According to rev-vdW-DF2, the band of the symmetric C-H stretch of CH3 bonded to Si (3 modes per cell) at the reacting site before the step Cl* + SiMe3* → SiMe3Cl (earlier: SiMe3Cl dissociates at its bond to Cl) on bare (111)-oriented Ir (simulation cell of 1.0 nm²) (remark: not checked against measurements) has an infrared intensity (per cell, field normal to the surface) of 0.8 km/mol.
At the rev-vdW-DF2 level, the band of the antisymmetric Hf-O stretch of O bonded to two Hf (mixed with the antisymmetric Hf-O stretch of O bonded to three Hf; one mode per cell) at the reacting site after the step O-H* + O-Hf(OH)3* → (O)2Hf(OH)2* + H2O (earlier: HfCl4 binds at O-H and loses Cl as HCl, then H2O replaces the grafted group's Cl with OH, releasing HCl (three times)) on hydroxylated m-HfO2(-111) with 2.3 terminal and 2.3 bridging OH groups per nm² (simulation cell of 1.3 nm²) (remark: not checked against measurements; the product may have lower forms; less sure, as it couples to atoms that were held) shows an infrared intensity (per cell, field normal to the surface) of 0.0 km/mol.
At the r2SCAN+rVV10 level, the band of the antisymmetric Si-H stretch of SiH3 bonded to Si (4 modes per cell) at the reacting site after the step Si2H6(g) → SiH3* + SiH3* (at an adatom and the nearest rest atom (bare Si and bare Si)) on bare Si(111)-2×2 with adatoms (simulation cell of 1.5 nm²) (remark: not checked against measurements; the product may have lower forms) shows an infrared intensity (per cell, field normal to the surface) of 1.5 km/mol.
According to rev-vdW-DF2, the band of the C-H stretch of CH3 bonded to two Rh (the higher in wavenumber of 2 such; one mode per cell) at the reacting site after the step OMe* → O* + CH3* (earlier: OMe is adsorbed alone) on bare (111)-oriented Rh (simulation cell of 1.0 nm²) (remark: not checked against measurements; the product may have lower forms) has an infrared intensity (per cell, field normal to the surface) of 0.4 km/mol.
At the rev-vdW-DF2 level, the band of the umbrella of CH3 bonded to Ga (one mode per cell) at the reacting site after the step O-GaMe2* + H2O → O-GaMe(OH)* + CH4 (earlier: GaMe3 binds at O-H and loses Me as CH4) on OH-terminated amorphous InGaZnO4 (6.9 OH nm⁻²) (simulation cell of 1.2 nm²) (remark: not checked against measurements; one small patch, and a learned potential made the glass; the product may have lower forms) shows an infrared intensity (per cell, field normal to the surface) of 1.4 km/mol.
At the rev-vdW-DF2 level, the band of the In-N stretch of N bonded to two C and In (mixed with the skeletal bend at N bonded to two C and In; one mode per cell) at the reacting site after the step SiMe3(NMe2) → SiMe3* + NMe2* on InAs(110), clean surface (simulation cell of 1.6 nm²) (remark: not checked against measurements; the product may have lower forms) shows an infrared intensity (per cell, field normal to the surface) of 1.4 km/mol.
According to rev-vdW-DF2, the band of the Si-O stretch of OH bonded to Hf and Si (mixed with the torsion of OH bonded to Si; 2 modes per cell) at the reacting site before the step O-H* + O-Hf(OH)3* → (O)2Hf(OH)2* + H2O (earlier: HfCl4 binds at O-H and loses Cl as HCl, then H2O replaces the grafted group's Cl with OH, releasing HCl (three times)) on OH-terminated amorphous SiO2 (4.1 OH nm⁻²) (simulation cell of 1.5 nm²) (remark: not checked against measurements; one small patch, and a learned potential made the glass) has an infrared intensity (per cell, field normal to the surface) of 17 km/mol.
According to rev-vdW-DF2, the band of the O-C stretch of CH2 bonded to O and Ru (mixed with the wag of CH2 bonded to O and Ru; one mode per cell) at the reacting site after the step OMe* → H2C=O* + H* (earlier: OMe is adsorbed alone) on bare (0001)-oriented Ru (simulation cell of 1.0 nm²) (remark: not checked against measurements; the product may have lower forms) has an infrared intensity (per cell, field normal to the surface) of 2.2 km/mol.